Calculated properties

[HSE06@PBE] (100)-oriented α-PbO2-type GeO₂ surface, t_film = 8.8 Å: electron affinity = 6.47 eV
[DFT (PBE)] Al3B2P2As3 (R3m), (11-20) surface, 3.7 Å film: electron affinity = 3.94 eV
[HSEsol] (11-20)-oriented InAl₂NP₂ surface (#156), t_film = 3.7 Å: electron affinity = 3.47 eV
[revPBE] (001)-oriented Cd₂P₃I surface (#15), t_film = 7.4 Å (remark: doubtful: a missing or small moment may come from starting with too little spin, or none): electron affinity = 4.50 eV
[rev-vdW-DF2] BP (#187), two-dimensional (2D) nanosheet, 4-layer-thick film (remark: doubtful): electron affinity = 4.66 eV
[DFT (LDA)] alpha-SnO (P4/nmm), sheet, 2 layers: electron affinity = 3.76 eV [experiment: SnO (P4/nmm): electron affinity = 3.8 eV (printed film about 4 nm thick, UPS)]
[hybrid DFT (HSE06)] LiCl (P63mc), (10-10) surface, 3.4 Å film: electron affinity = 1.40 eV
[DFT (LDA)] GeBi₂Te₄ (#160), two-dimensional (2D) nanosheet, 1 ML (remark: doubtful): electron affinity = 4.47 eV